With HSE06, we obtain for a complex of cadmium substituting for gallium and indium substituting for gallium in hexagonal GaN (charge +1, spin 1, about C1 symmetry, nucleus: Ga with 4 N at 1.93 to 1.96 Å, 1.96 Å from the atom with the most spin) (remark: the isotropic part lacks core polarization) an isotropic ⁶⁹Ga hyperfine coupling a of -45.8 MHz and an axial ⁶⁹Ga hyperfine coupling b (A∥ = a + 2b) of 1.33 MHz.